Calculated properties

Q: What does DFT-r2SCAN give for interstitial Be in Sr2GeO4 (space group Pna21) (remark: with the framework broken)?
A: The binding energy of an extra beryllium atom to the host lattice is -0.54 eV.

Q: What does DFT-r2SCAN give for LuIr7 (space group Fm-3m)?
A: The crystallographic density Dx is 21.15 g/cm^3, the energy above the convex hull of competing phases is 38 meV per atom, the cohesive energy per atom is 7.07 eV per atom and the total DOS at the Fermi energy is 0.65 per eV per atom.

Q: What does DFT-HSE06 give for Ca2InPN4 (space group Pmn2_1)?
A: The heat of formation is -0.72 eV per atom.

Task: estimate the HSE06+D3 result for Au2GeTe2S (space group Cmc2_1).
Answer: atomic volume 25.7 Å3/atom

Q: What does DFT-PBEsol give for CaAg6Si2 (space group P4/mmm)?
A: The heat of formation is -0.18 eV per atom.

Task: estimate the DFT-r2SCAN result for CuVO2 (space group R-3m).
Answer: crystallographic density Dx 5.60 g/cm^3 and cohesive energy per atom 5.42 eV per atom

Task: estimate the G0W0@r2SCAN (with r2SCAN's spin-orbit coupling added) result for AgMg2InTe4 (space group I-42m).
Answer: theoretical lowest direct G₀W₀ quasiparticle gap including SOC 2.14 eV and theoretical direct QP gap minus fundamental QP gap (G_0W_0, SOC included) 0.00 eV

Q: What does DFT-r2SCAN give for V4SiC2 (space group Cmcm)?
A: The αV/3 at room temperature (r2SCAN, full QHA) is 6.7 ppm/K and the absolute ratio of negative- to positive-Grüneisen mode contributions to thermal expansion at room temperature, calculated with r²SCAN is 0.00 %.

Task: estimate the r2SCAN+rVV10 result for KTa2S4 (space group Imm2) (spin-unpolarized).
Answer: atomic volume 22.2 Å3/atom

Q: What does DFT-r2SCAN give for CrCuAl (space group P4/nmm)?
A: The G is 84 GPa and the Young's modulus E is 201 GPa.

Q: What does DFT-r2SCAN give for LaAlH6 (space group R-3m)?
A: The crystallographic density Dx is 3.69 g/cm^3, the energy above the convex hull of competing phases is -52 meV per atom and the cohesive energy per atom is 3.12 eV per atom.

Task: estimate the DFT-r2SCAN result for LaRuIn2 (space group Cmcm).
Answer: average formation energy E_f for a vacancy set 1.55 eV